First-principles data

With PBEsol+DMFT, we obtain for substitutional Co on the Mn site (Co_Mn) in tetragonal Al2 Mn1 V1 (P4/mmm) (substitution level 1/8) a largest lasting moment of a d shell in the paramagnet of 2.404 μB and a largest instantaneous moment of a d shell of 2.836 μB.
With PBEsol+DMFT, we obtain for MnFeGe (P31m) a largest lasting moment of a d shell in the paramagnet of 3.115 μB and a largest instantaneous moment of a d shell of 3.358 μB.
With PBEsol+DMFT, we obtain for the (100) surface of FeCoPt2 (I4/mmm) (3.8 Å film) a largest lasting moment of a d shell in the paramagnet of 2.937 μB and a largest instantaneous moment of a d shell of 3.060 μB.
With PBEsol+DMFT, we obtain for HfZr2TiN4 (P3m1) a largest lasting moment of a d shell in the paramagnet of 0.074 μB and a largest instantaneous moment of a d shell of 1.394 μB.
With PBEsol+DMFT, we obtain for substitutional Sc on the Hf site (ScHf) in C14 HfFe2 (P6_3/mmc) (substitution level 1/12) a largest lasting moment of a d shell in the paramagnet of 0.751 μB and a largest instantaneous moment of a d shell of 1.938 μB.
With PBEsol+DMFT, we obtain for orthorhombic Ag1 Au3 O10 Ru2 (Pmm2) a largest lasting moment of a d shell in the paramagnet of 0.063 μB, a largest instantaneous moment of a d shell of 1.514 μB and a mass enhancement of the quasiparticles of 1.011.
With PBEsol+DMFT, we obtain for orthorhombic Cd2 Ge4 Mn3 Re3 (Cmmm) a largest lasting moment of a d shell in the paramagnet of 3.118 μB and a largest instantaneous moment of a d shell of 3.346 μB.
Calculations on substitutional Ag on the Mn site (AgMn) in beta-Mn3Al9Si (substitution level 1/6) with PBEsol+DMFT yield a largest lasting moment of a d shell in the paramagnet of 0.878 μB and a largest instantaneous moment of a d shell of 2.081 μB.
With PBEsol+DMFT, we obtain for substitutional Fe on the Co site (FeCo) in cubic Co1 H6 La1 Sr1 (F-43m) (substitution level 1/8) a largest lasting moment of a d shell in the paramagnet of 0.569 μB and a largest instantaneous moment of a d shell of 1.452 μB.
With PBEsol+DMFT, we obtain for a hexagonal Ge6 Mn6 Zr1(10-11) slab (P6/mmm) (film thickness 7.7 Å) a largest lasting moment of a d shell in the paramagnet of 2.924 μB and a largest instantaneous moment of a d shell of 3.227 μB.
Calculations on substitutional Nb on the Ta site (NbTa) in cubic Ga1 Mn2 Ta1 (Fm-3m) (substitution level 1/8) with PBEsol+DMFT yield a largest lasting moment of a d shell in the paramagnet of 1.402 μB and a largest instantaneous moment of a d shell of 2.402 μB.
With PBEsol+DMFT, we obtain for substitutional Cr on the Fe site (CrFe) in D019 Fe3Ga (substitution level 1/18) a largest lasting moment of a d shell in the paramagnet of 1.498 μB and a largest instantaneous moment of a d shell of 2.209 μB.